- Mg2Ti2GaB5 (P-3m1): r2SCAN mean atomic volume 11.3 A^3/atom
- BaPr2Sc2O7 (P4_2/mnm): HSE06 (remark: 4f levels left out) theoretical minimum direct energy gap 5.30 eV
- SrNdGaO4 (Pna2_1): r2SCAN enthalpy of formation -2.95 eV atom⁻¹
- NaGaGeSe4 (I-4): r2SCAN+rVV10 bulk modulus 26 GPa
- AgCu2TaTe2S2 (P2): r2SCAN r2SCAN electronic dielectric constant 6.60
- TiZnGe (I4/mmm), (112) surface, slab: large: RPBE DFT-RPBE adsorption energy E_ads of F -1.29 eV
- NaLaMgTeO6 (P2_1): r2SCAN net spin moment 0.00 μB per atom
- Y3Ni2Si3 (Cmcm): r2SCAN net spin moment 0.00 μB per atom
- Th3SiC (Cmcm): r2SCAN net spin moment 0.00 μB per atom
- LiGaTe2 (P4_12_12): r2SCAN+rVV10 enthalpy of formation -0.66 eV atom⁻¹
- YMoS3 (P-31m): HSE06 theoretical E_g 2.15 eV
- Li2Ca2SiTe (P2_1/c): r2SCAN theoretical minimum direct energy gap 0.76 eV
- Rb3Mg3CH3Br8 (Pnma): HSE06 theoretical E_g 4.72 eV
- Zr3TaN4 (Pm-3m): r2SCAN+rVV10 bulk modulus 289 GPa
- LuWO4Br (P4/nmm): r2SCAN net spin moment 0.00 μB per atom
- LaAcN2 (Pc), non-spin-polarized: r2SCAN+rVV10 enthalpy of formation -1.47 eV atom⁻¹
- Mg3Rh6Ga2Bi (I4/mmm): r2SCAN mean atomic volume 16.0 A^3/atom
- CaGe2O5 (P-1), chlorine in an interstitial position: the study of a defect (r2SCAN, against HSE06's band edges) defect formation energy at mid-gap under the most favorable growth conditions 4.58 eV, interstitial incorporation energy of chlorine from its elemental phase, with the Fermi level at the centre of the band gap 3.38 eV
- Na2YRu4P4 (I4/mmm): r2SCAN bulk modulus 96 GPa
- NaY3N3 (P4/mmm): r2SCAN (remark: the magnetic order is undecided) net spin moment 0.11 μB per atom
- Mn5FeCr6N12 (P4/mmm): HSE06 theoretical E_g 0.00 eV
- Rb2CuP (Pnma): r2SCAN theoretical E_g 0.72 eV
- O3-NaCoO2: r2SCAN+U theoretical minimum direct energy gap 2.88 eV
- Tl2Nb4O11 (C2/m): r2SCAN+rVV10 mean atomic volume 15.4 A^3/atom